optB88-vdW//rev-vdW-DF2 run on splitting of CH3C(C)C(CH)O* into co-products CH3C(C)CO* and CH* on the (0001) face of ruthenium (remark: the same calculation in rev-vdW-DF2 missed its lab check) finished: forward barrier E_a,fwd, referenced to the adsorbed reactant = 0.43 eV
r2SCAN+rVV10 with HSE06 band edges run on wurtzite cadmium(II) sulfide, C on the Cd site (C_Cd), with the pure elements as reservoirs (remark: not checked against measurements) finished: E_form (E_F at midgap) = 5.59 eV, stable charge state q at midgap E_F = 1 e
HSE06+rVV10 on r2SCAN+rVV10 geometries run on lone Sn atom on free-standing graphene with a divacancy edge-decorated by one H per rim atom (4 rim atoms) (remark: the same calculation in r2SCAN+rVV10 missed its lab check) finished: E_b at the lowest-energy site, relative to the free atom (positive = bound) = 1.31 eV, E_TS (through-sheet penetration, free atom = 0) = 1.59 eV, energy relative to an adatom on the pristine sheet at its deepest site = -0.85 eV, ΔE_TS for passing through the sheet (ref. adatom on pristine sheet) = 2.04 eV
r2SCAN meta-GGA run on one additional Cl atom incorporated in an amorphous MoN matrix, mean over cells, most stable site half filled in equilibrium with ideal Cl2 gas (remark: not checked against measurements; a site's energy may be too low, if the glass itself settled; a most stable site has a host atom moved to another place, and a lower one may have been missed; the glass itself settled at a site, which makes this unsure; a learned potential made the glass) finished: log₁₀[p_gas(25 °C)/bar] = -21.7, log₁₀[p_gas(100 °C)/bar] = -15.5, log₁₀[p_gas(400 °C)/bar] = -4.6
HSE06 on r2SCAN geometries run on low-density non-crystalline InGaZnO4 (mass density 4.75 g/cm³), Ga atom (bonded to 4 O; 3.81 Å from the defect) at interstitial H (charge -1; as a hydroxyl; nearest metals Zn at 2.5 Å, In at 2.9 Å, Ga at 3.3 Å, Ga at 3.4 Å and Zn at 3.6 Å) (remark: such values missed their lab check; a learned potential made the glass; it may ionize in a larger cell; metals trap two of the electrons, and in HSE06 such forms are almost never as stable as charge +1) finished: NQCC C_Q for Ga-71 = -5.4 MHz
harmonic transition-state theory on optB88-vdW//rev-vdW-DF2 run on dissociation of adsorbed SiBrCl3 into adsorbed SiBrCl2 and adsorbed Cl on the Si-terminated (021) surface of C49-TiSi2 (indexed with a < c < b) (remark: the same calculation in rev-vdW-DF2 missed its lab check on barriers) finished: log10 k_f(200 °C) in s⁻¹ = 5.9, log10 k_f(300 °C) in s⁻¹ = 7.0, log10 k_f(400 °C) in s⁻¹ = 7.8, log10(k_rev/s⁻¹) at 300 °C, per site at unit coverages = -3.0, log10 of the reaction probability per gas-surface collision at 300 °C = -5.6
rev-vdW-DF2//r2SCAN+rVV10 run on monolayer MoS2 with 8.6 S per nm² replaced by F, removal of one surface atom as SF4(g), 1.40 nm² cell (remark: not checked against measurements; a rebuilt layer, which a real surface needn't reach; an upper bound; its electronic state is in doubt) finished: energy required for removal at the least strongly held site found, any ligands being taken from the surface = 13.56 eV
r2SCAN with a full core hole run on amorphous In-Ga-Zn oxide (In:Ga:Zn = 4:2:3), O atom (of a hydroxyl; neighbours In at 2.22 Å (which has 6 O), In at 2.29 Å (6 O), In at 2.36 Å (7 O); H at 0.971 Å; 0.97 Å from the defect) at interstitial H (charge +1; as a hydroxyl; nearest metals In at 2.7 Å, Ga at 2.7 Å, In at 2.8 Å, In at 2.8 Å and Ga at 3.2 Å), 1 eV broadening, energy scale calibrated to ZnO's measured peak (remark: such values missed their lab check; a learned potential made the glass) finished: oxygen K-edge XAS onset (0.25 Mb cross-section threshold) = 533.61 eV, O K-edge XAS centroid (528–548 eV) = 538.97 eV, 1st peak energy in O K-XANES (of 2 peaks) = 535.1 eV, O K-edge NEXAFS peak energy (2nd peak out of 2) = 539.2 eV
r2SCAN with half a core hole run on amorphous In-Ga-Zn-O (In:Ga:Zn = 2:1:2), mean spectrum of 32 random O atoms, defect-free, 1 eV broadening, energy scale calibrated to ZnO's measured peak (remark: not checked against measurements; a learned potential made the glass) finished: O K-edge absorption intensity at the top of peak 1 of 2 (as a cross section) = 0.94 Mb, oxygen K-edge photoabsorption cross section at peak 2 of 2 = 0.94 Mb
LC-ωPBE-D3(BJ)/SMD//B3LYP-D4 run on wet-etch step in which aqueous F⁻ breaks the Hf-N bond of Hf(OH)3-NHHf(OH)3 (a surface cluster model of surface-oxidized hafnium nitride), 3 further explicit waters, etchant at 1 mol/L, a path on which the metal first binds the new group (remark: this method missed its lab check; the change with temperature is unreliable; the metal has fewer neighbors than in many solids, so may react far more easily than its film; the metal may hold too few waters; ωB97M-V's barriers on metals are below measured ones; forms with a further bridge, which can be much lower, were left out) finished: log10 of the reaction rate per bond in 1/s from the Eyring equation at 80 °C with 1 M etchant = -0.6
optB88-vdW//rev-vdW-DF2 run on loss of one Cl atom from adsorbed Si2Cl6 to the surface, forming SiCl2SiCl3* and Cl*, on Si-terminated Mo3Si(110) (remark: not checked against measurements) finished: reaction energy at infinite separation of the adsorbed species = -1.33 eV
B2GP-PLYP-D3(BJ)//ωB97X-D3(BJ) run on gas-phase dissociation CF3CH=CHCF3 → CF3CHCH + CF3, parent molecule: (E)-1,1,1,4,4,4-hexafluoro-2-butene (remark: not checked against measurements) finished: BDE(0 K) = 4.58 eV
HSE06 hybrid DFT run on peroxide O-O dimer (self-trapped holes, defect charge +2) in amorphous In-Zn-O (1:1 In:Zn), Fermi level at the conduction band minimum, against the perfect film (remark: a learned potential made the glass; not checked against measurements, and a related check on crystals missed) finished: standard deviation over sites at the top of the valence band of the formation energy (charge +2) = 0.50 eV
r2SCAN on HSE06 geometries run on cubic boron nitride [F-43m, no. 216], B self-interstitial (B_i), charge +2, spin 1/2, about C3v symmetry, nucleus: B with 3 N at 1.48 Å and 3 B at 1.72 Å, part of the defect and with the most spin (remark: this charge is never the stable one) finished: boron-11 quadrupole coupling constant (QCC) = -1.95 MHz, Voronoi spin population of the atom = 0.523 electrons
detailed balance with unit sticking on r2SCAN+rVV10//rev-vdW-DF2 run on AlH3/W(110) adsorption system (remark: the same calculation in rev-vdW-DF2 missed its lab check on binding energies) finished: desorption rate constant at 200 °C, log10(k/s⁻¹) = -25.2, desorption rate constant at 300 °C, log10(k/s⁻¹) = -18.1, desorption rate constant at 400 °C, log10(k/s⁻¹) = -13.1
HSE06-D3(BJ)//r2SCAN+rVV10 run on hydroxylated α-cristobalite SiO2(101) with 4.9 single silanols per nm², reaction O-Hf(NEtMe)2(OH)* + H2O → O-Hf(NEtMe)(OH)2* + HNEtMe (co-reactant's ligand exchange; following O-H* + Hf(NEtMe)4 → O-Hf(NEtMe)3* + HNEtMe and then O-Hf(NEtMe)3* + H2O → O-Hf(NEtMe)2(OH)* + HNEtMe; the grafted Hf is bonded to one O and one OH of the surface), 1.63 nm² cell (remark: r2SCAN+rVV10 missed its lab check on barriers; a lower path may exist) finished: activation energy from the adsorbed state = 0.62 eV, saddle-point energy relative to the separated reactants = -0.20 eV, E_a,rev (from adsorbed products) = 0.78 eV, overall barrier height, largest energy difference between any state and a later, higher one, counting desorption = 0.68 eV
r2SCAN ΔSCF on r2SCAN+rVV10 geometries run on bare Mo(110), C atom (in C2H6N; bonded to 3 H and N; one of 2 alike) of reacted Ta(NMe2)5 (split into C8H24N4Ta (on Mo) and C2H6N (on Mo)), coverage 0.89 per nm² (remark: not checked against measurements; other products may be lower) finished: C 1s binding energy plus the adsorbate-free surface's work function, minus the 1s binding energy of C bonded to 3 H and N in gas-phase Ta(NMe2)5 = -0.53 eV, initial-state part of the C 1s shift (relative to C bonded to 3 H and N in gaseous Ta(NMe2)5, after adding the adsorbate-free surface's work function) = 1.90 eV, final-state (screening) part of the C 1s shift (relative to C bonded to 3 H and N in gaseous Ta(NMe2)5, after adding the adsorbate-free surface's work function) = -2.43 eV
r2SCAN ΔSCF on r2SCAN+rVV10 geometries run on clean RuAl(110) slab, surface Ru atom (bonded to 6 Al and 4 Ru, and to C of the adsorbate; 0.1 Å above the adsorbate-free surface's top heavy atom) beside intact adsorbed CO, coverage 1.00 per nm² (remark: its lab check passed, but had no case like this; its calibration, in a metal, may not carry over) finished: BE(Ru 3d5/2) relative to the Fermi edge with single-line experimental calibration = 279.25 eV
r2SCAN meta-GGA run on amorphous In-Ga-Zn-O (In:Ga:Zn = 5:1:6), O atom (of a hydroxyl; neighbours Zn at 2.03 Å (which has 4 O), Ga at 2.08 Å (5 O), In at 2.51 Å (5 O); H at 0.978 Å; 0.98 Å from the defect) at interstitial H (charge -1; as a hydroxyl; nearest metals Zn at 2.4 Å, Ga at 2.5 Å, Zn at 2.6 Å, In at 2.8 Å and In at 3.0 Å) (remark: not checked against measurements; a learned potential made the glass; it may ionize in a larger cell; metals trap two of the electrons, and in HSE06 such forms are almost never as stable as charge +1; without the cell's charged background, about 0.2 eV higher per unit of positive charge; with the core hole its sign may differ) finished: O 1s XPS binding energy shift (initial-state approximation) referenced to the mean of all O sites in the defect-free film = 0.59 eV, defect-induced initial-state shift in the O 1s binding energy of the same atom = 0.31 eV
r2SCAN+rVV10 on rev-vdW-DF2 geometries run on pristine (101) face of TiO2 in the anatase structure, ordered monolayer of the carboxylic acid C13H26O2 (R-COOH → RCOO* + H*, R = dodecyl, H* on a surface anion), 3.45 molecules per nm², 2 per cell (remark: this kind of calculation missed its lab check; such changes were mostly too negative) finished: work function shift relative to the uncoated surface, from the vacuum potential step in the absence of band bending = -1.13 eV
r2SCAN+rVV10 run on isolated slab with 6 metal-atom layers built from bulk P42/nmc Hf0.5Zr0.5O2 in the (101) orientation, indexed on a 3.6 × 3.6 × 5.2 Å cell, Hf and Zr in alternate planes, bare, doped with 1 Si for Hf per 45 Å² cell, dopants in the second cation layer (remark: not checked against measurements) finished: solution energy with α-cristobalite consumed and monoclinic HfO2 released = 0.685 eV per Si, dopant-induced shift in the vacuum-level step ΔE_vac (dopant side minus far side) = 0.18 eV
r2SCAN-D4//ωB97X-D3(BJ) run on the gas-phase dissociation SiF(NH2)2 → Si(NH2)2 + F (remark: not checked against measurements) finished: BDE(0 K) = 4.78 eV
LAK on r2SCAN geometries run on amorphous In-Zn oxide (In:Zn = 1:3), Zn atom (bonded to 4 O; 3.73 Å from the defect) at an O vacancy holding one H (charge +1; as H on metal; the missing O was bonded to 1 In and 3 Zn; nearest metals Zn at 1.9 Å, Zn at 1.9 Å, Zn at 2.5 Å, In at 2.7 Å and In at 3.3 Å) (remark: such values missed their lab check; a learned potential made the glass; the structure isn't a minimum in HSE06) finished: ⁶⁷Zn quadrupole coupling constant (C_Q) = 15.0 MHz
r2SCAN + a Boltzmann size-effect model run on orthorhombic ZrAu3 [Pmmn, no. 59], (111) top surface, current in that plane and perpendicular to [10-1], single crystal with fully diffuse surfaces, with the a axis shorter than b (remark: not checked against measurements; its bulk resistivity comes from a calculation that missed its lab check) finished: line resistivity at 295 K (5 nm CD, aspect ratio 1) = 45.6 μΩ-cm, line resistivity at 295 K (10 nm CD, aspect ratio 1) = 34.5 μΩ-cm, line resistivity at 295 K (20 nm CD, aspect ratio 1) = 29.1 μΩ-cm
HSE06 on r2SCAN geometries run on amorphous In-Ga-Zn oxide (In:Ga:Zn = 2:1:3), In atom (neighbours O at 2.03, 2.17, 2.20 and 2.27 Å; nearest metal Zn at 2.78 Å; 1.98 Å from the defect) with the most spin in its sphere at an O vacancy (charge +1; the missing O was bonded to 1 In and 2 Zn; nearest metals Zn at 1.6 Å, In at 2.0 Å, Zn at 2.5 Å, Zn at 3.3 Å and Zn at 3.4 Å) (remark: not checked against measurements; a learned potential made the glass; the structure isn't a minimum in HSE06; it may ionize in a larger cell; this method's Ga and In couplings were 30 to 70% too small in two measured radicals; the isotropic part lacks core polarization; this form is never the stable one in HSE06) finished: Fermi contact term for ¹¹⁵In = 2504 MHz, smallest-magnitude principal value of the ¹¹⁵In hyperfine tensor = 2437 MHz, ¹¹⁵In A-tensor principal value (middle by absolute value) = 2442 MHz, principal value of A(¹¹⁵In) with the largest magnitude = 2635 MHz
r2SCAN meta-GGA run on amorphous In-Ga-Zn-O (In:Ga:Zn = 2:3:1), Zn atom (bonded to 4 O; to 5 O without the defect; 3.86 Å from the defect) at interstitial H (charge -1; as H on metal; nearest metals Ga at 1.5 Å, Ga at 1.9 Å, Ga at 3.1 Å, Ga at 3.6 Å and In at 3.8 Å) (remark: not checked against measurements; a learned potential made the glass; usually not the lowest form at this charge; includes a lasting rearrangement of the glass; without the cell's charged background, about 0.2 eV higher per unit of positive charge; with the core hole its sign may differ) finished: Zn 1s XPS binding energy shift (initial-state approximation) referenced to the mean of all Zn sites in the defect-free film = 0.03 eV, defect-induced initial-state shift in the Zn 1s binding energy of the same atom = 0.10 eV
r2SCAN (VASP) run on cubic metallic silver [Fm-3m, no. 225], Sb substituting for Ag at the (111) coherent twin boundary (remark: not checked against measurements) finished: E_seg at the site nearest the fault plane, negative for binding = -0.030 eV
ωB97M-V//ωB97X-D3(BJ) run on gaseous Mn(MeCp)(CO), name: carbonyl(methylcyclopentadienyl)manganese finished: energy change on structural relaxation of the cation after vertical ionization = -0.46 eV
r2SCAN meta-GGA run on amorphous In-Ga-Zn-O (In:Ga:Zn = 3:1:2), O atom (bonded to 2 In and 2 Zn; 3.53 Å from the defect) at an O vacancy holding one H (charge +1; as H on metal; the missing O was bonded to 3 In; nearest metals In at 2.0 Å, In at 2.3 Å, In at 2.5 Å, Zn at 3.6 Å and In at 3.7 Å) (remark: not checked against measurements; a learned potential made the glass; without the cell's charged background, about 0.2 eV higher per unit of positive charge; with the core hole its sign may differ) finished: O 1s XPS binding energy shift (initial-state approximation) referenced to the mean of all O sites in the defect-free film = -0.46 eV, defect-induced initial-state shift in the O 1s binding energy of the same atom = -0.53 eV
LAK on r2SCAN geometries run on amorphous In-Zn-O with In:Zn = 5:1, O atom (bonded to 3 In; 3.85 Å from the defect) at interstitial H (charge +1; as a hydroxyl; nearest metals In at 2.5 Å, In at 2.7 Å, In at 2.8 Å, In at 2.8 Å and In at 2.9 Å) (remark: such values missed their lab check; a learned potential made the glass) finished: oxygen-17 quadrupolar coupling C_Q = 4.71 MHz
r2SCAN meta-GGA run on amorphous In-Ga-Zn-O (In:Ga:Zn = 1:1:2), O atom (bonded to 1 In, 1 Ga and 1 Zn; 3.62 Å from the defect) at an O vacancy holding one H (charge -1; as H on metal; the missing O was bonded to 2 Ga and 1 Zn; nearest metals In at 1.8 Å, Zn at 2.1 Å, Ga at 2.7 Å, In at 3.0 Å and Ga at 3.1 Å) (remark: not checked against measurements; a learned potential made the glass; it may ionize in a larger cell; metals trap two of the electrons, and in HSE06 such forms are almost never as stable as charge +1; without the cell's charged background, about 0.2 eV higher per unit of positive charge; with the core hole its sign may differ) finished: O 1s XPS binding energy shift (initial-state approximation) referenced to the mean of all O sites in the defect-free film = -0.90 eV, defect-induced initial-state shift in the O 1s binding energy of the same atom = -0.20 eV
r2SCAN+rVV10 run on Ti-doped wurtzite ZnO with Ti on 2.08% of cation sites and charge-compensating vacancies on 2.08% of cation sites, stress-free, one quasi-random Zn46TiO48 cell, single domain (remark: not checked against measurements) finished: piezoelectric constant e33 = 1.30 C m⁻², piezoelectric constant e31 = -0.67 C m⁻², piezoelectric constant e15 = -0.51 C m⁻², e31,f = -1.36 C m⁻²